First-principles data

* normal spinel magnesium aluminium oxide, point defect K_Al: DD-RSH-CAM r_min(K–O), charge state q = +2 2.26 Å, potassium displacement from the lattice site in the +2 charge state 0.19 Å, r_min(K–O), charge state q = +1 2.25 Å, potassium displacement from the lattice site in the +1 charge state 0.19 Å, r_min(K–O), charge state q = 0 2.26 Å, potassium displacement from the lattice site in the 0 charge state 0.17 Å
* alpha-gallium sesquioxide, point defect K_Ga: hybrid DFT (HSE06) r_min(K–O), charge state q = +1 2.29 Å, potassium displacement from the lattice site in the +1 charge state 0.51 Å, r_min(K–O), charge state q = 0 2.26 Å, potassium displacement from the lattice site in the 0 charge state 0.51 Å, r_min(K–O), charge state q = -1 2.23 Å, potassium displacement from the lattice site in the -1 charge state 0.49 Å